MgHgSe2 (P21/m), Cd substituting for Hg, 1 in 8
functional: HSE06
calculated largest eigenvalue gap in the neighborhood of the Fermi level: 1.302 eV
calculated HOMO-LUMO energy gap ΔEHL: 1.302 eV

SrAu2Zn2 (#129)
functional: GAM
remark: doubtful: the k-mesh, or the interpolation on it, may be too coarse
density of states within about 0.2 eV of the Fermi energy: 0.475 states/eV per atom

Ca2CoPt3Si4 (P-4m2), neutral Si vacancy (site 1 of 3), 30-atom cell
functional: BEEF-vdW
density of states within about 0.4 eV of the Fermi energy: 0.523 states/eV per atom
degree of spin polarisation around EF: 3.64 %
maximum site-projected spin moment: 0.676 Bohr magnetons

Hf2Co3Al (10-10) surface (#194), 13.0 Å thick layer
functional: r²SCAN
remark: doubtful: the cells may be in different spin or electronic states, so their differences needn't come from the stated change
density of states within about 0.2 eV of the Fermi energy: 0.892 states/eV per atom